Computed values

PBE0 gives Sr23Zr4GeO32 (space group Cm) a net magnetic moment of 0.00 μB/atom.

DFT-r2SCAN gives CuAlZrS4 (space group P4122) a formation energy of -1.28 eV/atom.

DFT-r2SCAN predicts that a neutral vacant Co site in MnCoNiGe (space group F-43m) has a change of the net moment by a vacancy of -2.48 μB.

DFT-PBEsol predicts that the (100) surface of A15 Mo3Sn (space group Pm-3n) has a work function of 4.33 eV.